{"compound": "tetragonal Ti₂Cu₂Zn", "space_group": "I4/mmm", "method": "r2SCAN meta-GGA", "mean Bader charge on copper atoms [e]": -0.71, "mean Bader charge on zinc atoms [e]": 0.07}
{"compound": "rhombohedral ordered Mg₀.₇₅Hg₀.₂₅", "space_group": "R32", "method": "r2SCAN meta-GGA", "mean Bader charge on magnesium atoms [e]": 1.30, "mean Bader charge on mercury atoms [e]": -3.89}
{"compound": "monoclinic TlNpSn₂I₈", "space_group": "P2/m", "method": "r²SCAN+U", "mean Bader charge on thallium atoms [e]": 0.60, "mean Bader charge on neptunium atoms [e]": 1.85, "mean Bader charge on tin atoms [e]": 1.02, "mean Bader charge on iodine atoms [e]": -0.56}
{"compound": "monoclinic Pd₂Au₅In₄", "space_group": "P2/m", "method": "r2SCAN meta-GGA", "mean Bader charge on palladium atoms [e]": -0.49, "mean Bader charge on gold atoms [e]": -0.43, "mean Bader charge on indium atoms [e]": 0.79}
{"compound": "monoclinic Sr₃CaRu₂O₉", "space_group": "P2₁/c", "method": "r2SCAN meta-GGA", "mean Bader charge on strontium atoms [e]": 1.63, "mean Bader charge on calcium atoms [e]": 1.55, "mean Bader charge on ruthenium atoms [e]": 2.11, "mean Bader charge on oxygen atoms [e]": -1.18}
{"compound": "FeNi3Pt2", "space_group": "Fmmm", "method": "r2SCAN meta-GGA", "mean Bader charge on iron atoms [e]": 0.76, "mean Bader charge on nickel atoms [e]": 0.18, "mean Bader charge on platinum atoms [e]": -0.65}
{"compound": "orthorhombic La₆Ni₂Ge", "space_group": "Immm", "method": "r2SCAN meta-GGA", "mean Bader charge on lanthanum atoms [e]": 0.80, "mean Bader charge on nickel atoms [e]": -1.44, "mean Bader charge on germanium atoms [e]": -1.91}
{"compound": "Zr2Pd3Au2", "space_group": "C2/m", "method": "r2SCAN meta-GGA", "mean Bader charge on zirconium atoms [e]": 1.80, "mean Bader charge on palladium atoms [e]": -0.60, "mean Bader charge on gold atoms [e]": -0.89}
{"compound": "La5ON4", "space_group": "Immm", "method": "r2SCAN meta-GGA", "mean Bader charge on lanthanum atoms [e]": 1.76, "mean Bader charge on oxygen atoms [e]": -1.45, "mean Bader charge on nitrogen atoms [e]": -1.83}
{"compound": "monoclinic La₄MgGe₂", "space_group": "Cc", "method": "r2SCAN meta-GGA", "mean Bader charge on lanthanum atoms [e]": 1.06, "mean Bader charge on magnesium atoms [e]": -0.20, "mean Bader charge on germanium atoms [e]": -2.01}
{"compound": "LaPdSb", "space_group": "P63mc", "method": "r²SCAN+rVV10", "mean Bader charge on lanthanum atoms [e]": 1.61, "mean Bader charge on palladium atoms [e]": -0.83, "mean Bader charge on antimony atoms [e]": -0.78}
{"compound": "orthorhombic H₃B₃O₆", "space_group": "Pnma", "method": "r²SCAN+rVV10", "mean Bader charge on hydrogen atoms [e]": 0.66, "mean Bader charge on boron atoms [e]": 2.43, "mean Bader charge on oxygen atoms [e]": -1.55}